Q: What does PBEsol (partly with r2SCAN force constants) + T-matrix and Boltzmann transport give for a Te$_\text{C}$ center in 4H-carborundum (1×10²⁰ cm⁻³ neutral defects on carbon k sites in 4H) (remark: the same calculation in r2SCAN missed its lab check; from a small supercell, whose images affect the defect strongly)?
A: The average inverse relaxation time for phonon-defect scattering at 2 THz is 4.4 ns⁻¹, the average inverse relaxation time for phonon-defect scattering at 3 THz is 310 ns⁻¹, the average inverse relaxation time for phonon-defect scattering at 4 THz is 410 ns⁻¹, the average inverse relaxation time for phonon-defect scattering at 6 THz is 61 ns⁻¹, the average inverse relaxation time for phonon-defect scattering at 8 THz is 120 ns⁻¹ and the average inverse relaxation time for phonon-defect scattering at 12 THz is 130 ns⁻¹.